Calculated properties

- ScRu4Sn6 intermetallic in I-42m: TM (remark: doubtful: it includes the strain energy of another functional's geometry) formation energy -0.33 eV/atom
- AuBiAs in P213: PET-MAD-S 1.6 (machine-learned potential) formation energy 0.01 eV/atom
- strontium iridium oxide Sr2IrO3 in Immm: DFT-r2SCAN formation energy -2.20 eV/atom
- IKO6Pt in P312: MS-PBEl (remark: doubtful: it includes the strain energy of another functional's geometry) formation energy -0.68 eV/atom
- AlMg3O8ScSi in Cm: TPSS (remark: doubtful: it includes the strain energy of another functional's geometry) formation energy -2.89 eV/atom
- hafnium nickel telluride HfNi2Te3 in C2/m: r2SCAN+rVV10 (remark: doubtful: it includes the strain energy of another functional's geometry) formation energy -0.50 eV/atom
- CCr2Mo2N3 in P3m1: DFT (LDA) (remark: doubtful: it includes the strain energy of another functional's geometry) formation energy -0.67 eV/atom
- HfPtSe3Te in C2/m: MS-B86bl (remark: doubtful: it includes the strain energy of another functional's geometry) formation energy -0.71 eV/atom
- perovskite GaO3Y in Pnma: DFT-PBEsol formation energy -2.81 eV/atom
- iridium aluminum oxide IrAlO4 in I41md: DFT-PBEsol formation energy -1.78 eV/atom
- Ni6AgBi intermetallic in P4/mmm: DFT (LDA) formation energy 0.17 eV/atom
- zirconium tin sulfide ZrSnS4 in C2/c, 2D sheet, number of layers: 1: rev-vdW-DF2 formation energy -0.98 eV/atom
- GdZnSn2 intermetallic in P4/nmm: DFT-HSE06 (remark: doubtful: it includes the strain energy of another functional's geometry) formation energy -0.48 eV/atom
- cobalt palladium selenide CoPd3Se6 in R-3: vdW-DF-C09 formation energy -0.25 eV/atom
- ilmenite-type SnTiO3 in R-3: rVV10 formation energy -2.52 eV/atom
- magnesium actinium oxide MgAc2O4 in I4/mmm: SOGGA (remark: doubtful: it includes the strain energy of another functional's geometry) formation energy -3.17 eV/atom